compound  symmetry  case  theory  remark  result
MgAl2SnAs4  I-42m  -  r²SCAN  -  direction-averaged hole mass m$_{h}$ (harmonic mean) 0.246 m₀; G$_{Hill}$ 33.44 GPa; Young's modulus (Voigt–Reuss–Hill average) 85.54 GPa; C$_{11}$ 93.68 GPa; C$_{12}$ 49.88 GPa; C$_{13}$ 49.64 GPa
Ni10HgAu  C2/m  -  r²SCAN  -  density of states within about 0.4 eV of the Fermi energy 1.045 states/eV per atom; spin polarization near the Fermi level -68.96 %; largest local spin magnetic moment μ$_{spin}$ 0.758 μ_B
PdAgZnIn(110)  F$\bar{4}$3m  t$_{film}$ = 4.5 Å  GAM  -  surface energy γ 0.75 J/m²
SrMgAl$_{3}$Si  P3m1  -  r²SCAN  -  cell volume per atom 21.5 Å³/atom
InGa$_{2}$AlS$_{6}$  C2/c  neutral vacancy on the S sublattice (V$_\text{S}$) (next to 1 Al, 1 Ga and 1 In), 40-atom host supercell, chemical potentials taken from the elemental phases  HSE06  doubtful: it includes the strain energy of another functional's geometry  formation enthalpy 2.21 eV
HgZn3Se4  Pmn21  Cd substituting for Zn (site 2 of 2), 4.17% Cd  LDA  -  theoretical widest band gap in the vicinity of the Fermi level 0.533 eV; theoretical energy gap between occupied and unoccupied states 0.533 eV
Y$_{3}$Ni$_{2}$Zn(101)  P4/mmm  t$_{film}$ = 12.9 Å  HSE06  doubtful: it includes the strain energy of another functional's geometry  surface energy γ 1.42 J/m²
Nb4ZnAlC2  P-6m2  P substituting for C, 1 in 8  HISS  -  density of states within about 0.4 eV of the Fermi energy 0.370 states/eV per atom
YPtAg2  I4/mmm  (100) surface, 4.0 Å film  WC  -  WF 2.99 eV
AgMnTiS4  Imma  Zr substituting for Ti, 1 in 4  MACE-MPA-0 (machine-learned potential)  -  energy of substitution -0.50 eV
CrCoP(010)  Pnma  t$_{film}$ = 5.2 Å  LDA  -  theoretical energy band gap 0.00 eV
Mg4Au2In  R-3m  -  HSE06  -  theoretical energy band gap 0.00 eV
Pt$_{3}$AuAs$_{8}$  R$\bar{3}$  neutral vacancy on the As sublattice (V$_\text{As}$) (next to 1 As, 1 Au and 2 Pt), 24-atom host supercell, chemical potentials taken from the elemental phases  LDA  doubtful: it includes the strain energy of another functional's geometry  formation enthalpy 2.29 eV
WMnPd$_{14}$  P4/mmm  neutral vacancy on the Pd sublattice (V$_\text{Pd}$) (site 2 of 5), 32-atom host supercell, chemical potentials taken from the elemental phases  HSE06  doubtful: it includes the strain energy of another functional's geometry  formation enthalpy 1.55 eV
Ba$_{2}$SeTe(11$\bar{2}$0)  R$\bar{3}$m  t$_{film}$ = 14.3 Å  PBEsol+D3  doubtful: it includes the strain energy of another functional's geometry  surface energy γ 0.74 J/m²
cadmium carbodiimide(10$\bar{1}$0)  R$\bar{3}$m  t$_{film}$ = 6.1 Å  r²SCAN  -  surface energy γ 0.78 J/m²
TaW$_{3}$SSe$_{7}$  Cm  -  rVV10  -  ΔE$_{f}$ -0.57 eV per atom
Ta$_{2}$NbCN$_{2}$  P3m1  -  OFR2  -  density of states within about 0.2 eV of the Fermi energy 0.420 states/eV per atom
GdRuSi(100)  P4/nmm  t$_{film}$ = 10.4 Å  PBEsol  -  WF 3.69 eV
FrAuCl$_{3}$  I4/mmm  S-for-Cl substitution (S$_\text{Cl}$) (site 1 of 2), substituted fraction x = 1/24  HSE06  -  total spin moment per cell 1 μ_B
BaSr3Sb2O  I4mm  (100) surface, 12.4 Å film  TASK  -  ionization energy 1.72 eV
TaNb$_{3}$N$_{4}$  Pmm2  vanadium-for-Nb substitution (site 2 of 3), 16.7% V substitution  r²SCAN  -  cell length a 2.946 Å; unit-cell parameter b 5.544 Å; c lattice constant 5.103 Å; avg. dopant–NN distance (6 neighbors) 2.173 Å; relative change in volume per atom -2.214 %
Sr$_{3}$CaO$_{12}$  C2  -  MACE-MPA-0 (machine-learned potential)  -  bulk modulus B 64 GPa
Pt$_{4}$PdS$_{8}$  R$\bar{3}$m  neutral Pd interstitial (Pd$_\text{i}$), 26-atom supercell  r2SCAN-L  -  density of states within about 0.4 eV of the Fermi energy 0.351 states/eV per atom